* Mn₃Fe₂ in #213: DFT (r2SCAN) site moments (Fe) 2.35 μB
* La2Pd2Ga in Immm: DFT (r2SCAN) plasma frequency 3.77 eV, rms Fermi velocity 4.36 ×10⁵ m/s, resistivity times mean free path 15.8 ×10⁻¹⁶ Ω m², lowest plasma frequency 3.61 eV, highest plasma frequency 3.90 eV, resistivity times mean free path along best axis 14.8 ×10⁻¹⁶ Ω m²
* CoSn₂V₃(PO₄)₆ in #1, 119Sn Mössbauer parameters: DFT (r2SCAN) mean isomer shift against CaSnO3 or SnO2 3.80 mm/s
* Ca₂CuFeO₃S in #129: DFT (r2SCAN) bulk modulus 109 GPa